| Compound | Case | Functional | Remark | Result |
|---|---|---|---|---|
| Si3Ge in the P-4m2 structure with 4.17% As occupancy of the Si sublattice (1.5×10²¹ cm⁻³) | ordered alloy, periodic array of neutral dopants, site beside 2 Si and 2 Ge, at the undoped r2SCAN lattice, site symmetry mm2 | r2SCAN | not checked against measurements; another form is close in energy, and other methods may prefer it | interatomic distance from As averaged over its first nearest neighbors (1NN) 2.458 Å; minimum nearest-neighbour distance of As 2.426 Å; maximum As–ligand bond length 2.489 Å; distance of As from the ideal lattice position 0.01 Å; average bond length of the replaced host atom before doping 2.379 Å |
| hexagonal 2H-WS2 (P63/mmc) with S sites 1% occupied by As (3.7×10²⁰ dopants/cm³) | bulk layered crystal, periodic array of neutral dopants, at the undoped r2SCAN+rVV10 lattice, site symmetry 3m | r²SCAN+rVV10 | not checked against measurements | interatomic distance from As averaged over its first nearest neighbors (1NN) 2.542 Å; distance of As from the ideal lattice position 0.19 Å; average bond length of the replaced host atom before doping 2.409 Å |
| 3C-SiC (F-43m) with As on 3.7% of the Si sites (1.8×10²¹ cm⁻³) | periodic array of neutral dopants, at the undoped r2SCAN lattice, site symmetry -43m | r2SCAN | not checked against measurements | interatomic distance from As averaged over its first nearest neighbors (1NN) 1.929 Å; distance of As from the ideal lattice position 0.00 Å; average bond length of the replaced host atom before doping 1.887 Å |
| 3C-SiC (F-43m) with As on 0.926% of the C sites (4.5×10²⁰ cm⁻³) | periodic array of neutral dopants, at the undoped r2SCAN lattice, site symmetry -43m | r2SCAN | not checked against measurements | interatomic distance from As averaged over its first nearest neighbors (1NN) 2.197 Å; distance of As from the ideal lattice position 0.00 Å; average bond length of the replaced host atom before doping 1.887 Å |